{"compound": "(10-11)-oriented rhombohedral tetraaluminium tricarbide surface", "space_group": "R-3m", "system": "thickness t = 14.4 Å", "method": "PBEsol", "remark": "doubtful: it includes the strain energy of another functional's geometry", "surface energy [J/m2]": 1.74}
{"compound": "(10-10)-oriented wurtzite gallium(III) antimonide surface", "system": "thickness t = 11.4 Å", "method": "PET-OMat-S+D3(BJ) (machine-learned potential)", "surface energy [J/m2]": 0.59}
{"compound": "(11-20)-oriented Ti2CN surface", "space_group": "R-3m", "system": "thickness t = 6.0 Å", "method": "LDA", "surface energy [J/m2]": 3.73}
{"compound": "(010)-oriented MnP-type palladium monosilicide surface", "space_group": "Pnma", "system": "thickness t = 3.5 Å", "method": "PBE", "surface energy [J/m2]": 1.26}
{"compound": "(010)-oriented ordered Sb2Te2.5Se0.5 surface", "space_group": "Cm", "system": "thickness t = 4.2 Å", "method": "PBEsol", "surface energy [J/m2]": 0.25}
{"compound": "SiC (carborundum)", "space_group": "R-3m", "system": "(11-20) facet, thickness t = 7.7 Å", "method": "non-SCC DFTB (tight binding)", "surface energy [J/m2]": 2.37, "expt.": "SiC (phase not stated): mean surface energy = 2.8 J/m² (ceramic)"}
{"compound": "Sn", "space_group": "Fm-3m", "system": "(111) surface, 10.9 Å film", "method": "PET-OMAD-S (machine-learned potential)", "surface energy [J/m2]": 0.37, "expt.": "Sn (I41/amd): mean surface energy = 0.685 J/m² (solid-vapour, at the melting point)"}
{"compound": "NiB (nickel monoboride)", "space_group": "Cmcm", "system": "(001) facet, thickness t = 7.4 Å", "method": "PBE", "remark": "doubtful: it includes the strain energy of another functional's geometry", "surface energy [J/m2]": 2.60}
{"compound": "KAlMo2O8 (potassium aluminium molybdate)", "space_group": "P-3m1", "system": "(10-10) facet, thickness t = 9.7 Å", "method": "MS2", "remark": "doubtful: it includes the strain energy of another functional's geometry", "surface energy [J/m2]": 2.14}
{"compound": "(100)-oriented Zr6CN5 surface", "space_group": "C2/m", "system": "thickness t = 14.5 Å", "method": "LDA", "surface energy [J/m2]": 2.93}
{"compound": "(11-20)-oriented ordered HgSe0.5Te0.5 surface", "space_group": "P3m1", "system": "thickness t = 4.6 Å", "method": "MACE-MPA-0 (machine-learned potential)", "surface energy [J/m2]": 0.06}
{"compound": "(110)-oriented SiCO4 surface", "space_group": "C222_1", "system": "thickness t = 9.0 Å", "method": "SevenNet-0+D3(BJ) (machine-learned potential)", "surface energy [J/m2]": 0.05}
{"compound": "(11-20)-oriented Au2Ag surface", "space_group": "P-3m1", "system": "thickness t = 7.2 Å", "method": "LDA", "remark": "doubtful: it includes the strain energy of another functional's geometry", "surface energy [J/m2]": 1.38}
{"compound": "RuCo2", "space_group": "P-3m1", "system": "(0001) surface, 6.1 Å film", "method": "LDA", "remark": "not the ground state; doubtful: it includes the strain energy of another functional's geometry", "surface energy [J/m2]": 2.90}
{"compound": "(0001)-oriented Cu2HfP2 surface", "space_group": "P-3m1", "system": "thickness t = 18.2 Å", "method": "PET-OMAD-S (machine-learned potential)", "surface energy [J/m2]": 0.79}
{"compound": "PdNiGe2", "space_group": "Pmn21", "system": "(100) surface, 3.6 Å film", "method": "PBEsol", "remark": "doubtful: it includes the strain energy of another functional's geometry", "surface energy [J/m2]": 1.32}
{"compound": "(100)-oriented NbMo surface", "space_group": "Cmmm", "system": "thickness t = 4.8 Å", "method": "PBEsol", "surface energy [J/m2]": 3.25}
{"compound": "(100)-oriented ordered Ba0.5Sr0.5Si2 surface", "space_group": "I-4m2", "system": "thickness t = 6.7 Å", "method": "PBEsol", "surface energy [J/m2]": 0.88}
{"compound": "Ag", "space_group": "R-3m", "system": "(0001) surface, 4.9 Å film", "method": "rev-vdW-DF2", "surface energy [J/m2]": 0.98, "expt.": "Ag (Fm-3m): mean surface energy = 1.14 J/m²"}
{"compound": "zinc-blende CdSe", "space_group": "F-43m", "system": "(110) surface, 8.6 Å film", "method": "RPBE", "remark": "doubtful: it includes the strain energy of another functional's geometry", "surface energy [J/m2]": 0.16}
{"compound": "Mg3P2 (trimagnesium diphosphide)", "space_group": "Pn-3m", "system": "(111) facet, thickness t = 10.4 Å", "method": "PBE", "surface energy [J/m2]": 0.39}
{"compound": "(010)-oriented orthorhombic nickel monosilicide surface", "space_group": "Pnma", "system": "thickness t = 8.4 Å", "method": "PET-OMat-S (machine-learned potential)", "surface energy [J/m2]": 1.73}
{"compound": "(110)-oriented BeZnO2 surface", "space_group": "I-42d", "system": "thickness t = 9.1 Å", "method": "PBEsol", "remark": "doubtful: it includes the strain energy of another functional's geometry", "surface energy [J/m2]": 1.23}
{"compound": "(11-20)-oriented ordered Ta0.5Nb1.5Mo surface", "space_group": "P-3m1", "system": "thickness t = 9.1 Å", "method": "SevenNet-0 (machine-learned potential)", "surface energy [J/m2]": 2.47}
{"compound": "(11-20)-oriented ordered Hg0.6Zn0.4Se0.4Te0.6 surface", "space_group": "R3m", "system": "thickness t = 8.9 Å", "method": "MACE-MPA-0 (machine-learned potential)", "surface energy [J/m2]": 0.07}
{"compound": "Cr3Si (trichromium silicide)", "space_group": "Fm-3m", "system": "(110) facet, thickness t = 8.0 Å", "method": "vdW-DF-cx", "remark": "doubtful: it includes the strain energy of another functional's geometry", "surface energy [J/m2]": 2.94}
{"compound": "(111)-oriented cubic strontium difluoride surface", "space_group": "Fm-3m", "system": "thickness t = 6.8 Å", "method": "PET-MAD-S 1.6+D3(BJ) (machine-learned potential)", "surface energy [J/m2]": 0.54, "expt.": "surface energy = 0.43 J/m² (single crystal, (111) face, cleavage)"}
{"compound": "(001)-oriented NaCl-type silver monochloride surface", "system": "thickness t = 5.4 Å", "method": "MACE-MPA-0+D3(BJ) (machine-learned potential)", "surface energy [J/m2]": 0.35}
{"compound": "Zr3TiN2", "space_group": "Amm2", "system": "(010) surface, 3.8 Å film", "method": "MACE-MPA-0 (machine-learned potential)", "surface energy [J/m2]": 1.96}
{"compound": "(001)-oriented arsenopyrite-type RuSbS surface", "system": "thickness t = 11.5 Å", "method": "LDA", "remark": "doubtful: it includes the strain energy of another functional's geometry", "surface energy [J/m2]": 1.39}
{"compound": "(010)-oriented WMo2 surface", "space_group": "Fmmm", "system": "thickness t = 11.1 Å", "method": "EAM (force field)", "surface energy [J/m2]": 2.31}
{"compound": "(110)-oriented RuGe surface", "space_group": "Pm-3m", "system": "thickness t = 12.9 Å", "method": "PBE", "surface energy [J/m2]": 1.29}